Computed values

Calculations on the reaction CH3CH2OH* → CH3CH2O* + H* on Ir(111) precovered with 3.1 acac per nm² (1.61 nm² cell, acac: acetylacetonate) with RPBE//rev-vdW-DF2 (remark: the layer has a lower arrangement that the search missed; the layer rearranges into a lower form than its reference; the search may have missed a lower arrangement of the layer; the reactant is unbound in this method, so this means little) yield an energy barrier for the surface reaction from the adsorbed initial state of 0.83 eV.
With optB88-vdW//rev-vdW-DF2, we obtain for the reaction RuCl2(CO)3* → RuCl2(CO)2* + CO* on Ru(0001) precovered with 3.9 CH3 per nm² (1.02 nm² cell) (remark: the same calculation in rev-vdW-DF2 missed its lab check on clean surfaces' barriers; it may split as it lands) an energy barrier for the surface reaction from the adsorbed initial state of 0.31 eV.
With r²SCAN+rVV10//rev-vdW-DF2, we obtain for the reaction RhH(PF3)4* → RhH(PF3)3* + PF3* on Rh(111) precovered with 1.9 PF3 per nm² (1.57 nm² cell) (remark: the same calculation in rev-vdW-DF2 missed its lab check on clean surfaces' barriers; the slab's lower magnetic state isn't used) an energy barrier for the surface reaction from the adsorbed initial state of 0.05 eV and an E<sub>TS</sub> relative to the gas-phase reactant of -2.97 eV.
Calculations on the elementary step AlClI* + * → AlCl* + I* on NiAl(100) with Al termination with optB88-vdW//rev-vdW-DF2 (remark: the same calculation in rev-vdW-DF2 missed its lab check; the saddle is mainly another motion than the bond's breaking) yield an energy barrier for the surface reaction from the adsorbed initial state of 0.02 eV.
Calculations on the reaction CoCp(CO)2* → CoCp(CO)* + CO* on Si-terminated CoSi2(111) precovered with 2.7 N(CH3)2 per nm² (1.49 nm² cell) with optB88-vdW//rev-vdW-DF2 (remark: the same calculation in rev-vdW-DF2 missed its lab check on clean surfaces' barriers) yield an energy barrier for the surface reaction from the adsorbed initial state of 0.43 eV, an E<sub>TS</sub> relative to the gas-phase reactant of -0.89 eV and a transition-state destabilisation relative to the clean surface, both energies referenced to the gas (positive = less stable) of -0.45 eV.
Calculations on the reaction Ru(EtCp)2* → Ru(EtCp)* + (EtCp)* on Al-terminated RuAl(100) precovered with 14.9 Al per nm² (1.61 nm² cell) with optB88-vdW//rev-vdW-DF2 (remark: the same calculation in rev-vdW-DF2 missed its lab check on clean surfaces' barriers; the barrier may be too high, as the path starts above the reactants' lowest state; the layer is metastable; the path may rise further; only an estimate, as no saddle converged) yield an energy barrier for the surface reaction from the adsorbed initial state of 2.77 eV and an E<sub>TS</sub> relative to the gas-phase reactant of 1.65 eV.